{"formula": "FeCoSn₂", "sg": "P2/m", "xc": "r2SCAN meta-GGA", "elastic constant (C46) [GPa]": 1.1}
{"formula": "Y₅GaS₄", "sg": "I4/m", "xc": "r2SCAN meta-GGA", "interband ε2 (0.5 eV)": 27, "interband ε2 (0.75 eV)": 18, "interband ε2 (1 eV)": 10, "interband ε2 (1.25 eV)": 9.9, "interband ε2 (1.5 eV)": 12, "interband ε2 (2 eV)": 8.7}
{"formula": "Fe₄ZnGaC₂", "sg": "P6̄m2", "xc": "r2SCAN meta-GGA", "nearest neighbours (Fe–C) [Å]": 1.90, "nearest neighbours (Fe–Ga) [Å]": 2.58, "nearest neighbours (Fe–Zn) [Å]": 2.64}
{"formula": "HfTi₅In₂", "sg": "I4/mmm", "xc": "r2SCAN meta-GGA", "mean Bader charge (Hf) [e]": -0.45, "mean Bader charge (Ti) [e]": 0.53, "mean Bader charge (In) [e]": -1.10}
{"formula": "V₅Mo₄", "sg": "I4/mmm", "xc": "r2SCAN meta-GGA", "interband ε2 (3 eV)": 22, "interband ε2 (5 eV)": 15}
{"formula": "Cu2NiCr3Se8", "sg": "R-3m", "xc": "r2SCAN meta-GGA", "quadrupole coupling size (Ni) [MHz]": 4.56, "highest NQR line (Ni) [MHz]": 2.28, "field gradient Vzz (Cr) [×10²¹ V/m²]": -1.04, "field gradient's asymmetry (Cr)": 1, "quadrupole coupling size (Cr) [MHz]": 3.78, "highest NQR line (Cr) [MHz]": 2.18}
{"formula": "Mg₆AlO₈", "sg": "Fm3̄m", "xc": "r2SCAN meta-GGA", "elastic constant (C11) [GPa]": 277, "elastic constant (C12) [GPa]": 86.5, "elastic constant (C44) [GPa]": 85.7}
{"formula": "Rb₂Cu₂Si₈O₁₉", "sg": "P2₁/m", "xc": "HSE06 hybrid DFT", "calculated least direct gap [eV]": 4.71}
{"formula": "Ga₂SbAs", "sg": "I4̄2d", "xc": "r²SCAN+rVV10", "field gradient Vzz (Ga) [×10²¹ V/m²]": -0.44, "field gradient's asymmetry (Ga)": 0.19, "quadrupole coupling size (Ga) [MHz]": 1.81, "highest NQR line (Ga) [MHz]": 0.912, "field gradient Vzz (Sb) [×10²¹ V/m²]": -0.80, "field gradient's asymmetry (Sb)": 0.00}
{"formula": "Mo3B2", "sg": "P4/mbm", "xc": "r2SCAN meta-GGA", "mean Bader charge (Mo) [e]": 0.62, "mean Bader charge (B) [e]": -0.93}
{"formula": "Sr₃Ir₂Ge₃", "sg": "Cmcm", "xc": "r2SCAN meta-GGA", "nearest neighbours (Ir–Ge) [Å]": 2.48, "nearest neighbours (Sr–Ge) [Å]": 3.14}
{"formula": "Hg(ClO₄)₂·6H₂O", "sg": "P3̄m1", "xc": "r²SCAN+rVV10", "electron mass (in the ab plane) [m_e]": 0.89, "electron mass (along c) [m_e]": 0.88}
{"formula": "Y2InSe", "sg": "R-3m", "xc": "r²SCAN+rVV10", "electrons per atom (filled shells, Se 4p)": 4.6, "band centre from the Fermi level (filled shells, Se 4p) [eV]": -4.87}
{"formula": "C₁₂H₁₀Br₂Te", "sg": "I4₁", "xc": "r²SCAN+rVV10", "nearest neighbours (C–H) [Å]": 1.08, "nearest neighbours (C–C) [Å]": 1.39, "nearest neighbours (C–Te) [Å]": 2.14, "nearest neighbours (Te–Br) [Å]": 2.70}
{"formula": "Li4Mg2PbSn", "sg": "P-4m2", "xc": "r2SCAN meta-GGA", "energy of formation [eV/atom]": -0.4}
{"formula": "RbCr₂SnO₈", "sg": "C2/m", "xc": "HSE06 hybrid DFT", "calculated gap of one spin [eV]": 4.42}